| Formula | Space group | System | Theory | Remark | WF [eV] |
|---|---|---|---|---|---|
| Mn1 Te6 Ti2 | - | Cl substituting for Te (Cl_Te) (next to 2 Mn and 1 Ti) in a sheet, 1 of 18 replaced | hybrid DFT (HSE06) | doubtful | 5.17 |
| (110)-oriented C1 Hf3 Si1 surface | Cmcm | film thickness 9.7 Å | DFT (PBEsol) | - | 3.58 |
| (10-11)-oriented Ge6 Mg1 Ni6 surface | P6/mmm | film thickness 7.6 Å | r2SCAN+rVV10 | - | 4.79 |
| (100)-oriented In5 Ir1 surface | I4/mcm | film thickness 7.1 Å | DFT (r2SCAN) | - | 4.09 |
| PtPd3Te8 | P-3m1 | (10-10) surface, 10.5 Å film | hybrid DFT (HSE06) | doubtful: this k-mesh is coarse for a metal | 4.99 |
| (001)-oriented Ca3 Cr1 N3 surface | Cmcm | film thickness 10.0 Å | DFT (PBEsol) | - | 2.91 |
| TiNi3Zn2 | P4/mmm | (110) surface, 5.8 Å film | DFT (PBEsol) | - | 4.42 |
| (001)-oriented Nb2 Si6 Ti1 surface | C222 | film thickness 19.7 Å | DFT (r2SCAN) | - | 3.99 |